First-principles data

r2SCAN run on GaNb3O9 (C2/c, no. 15) finished: magnetization M = 0.0 μ_B/atom
r2SCAN run on NaGaP (C2/m) finished: magnetization M = 0.0 μ_B/atom
r2SCAN run on BaCu3O4 (Cmmm) finished: magnetization M = 0.0 μ_B/atom
r2SCAN run on NaBeP (P63/mmc, no. 194) finished: magnetization M = 0.0 μ_B/atom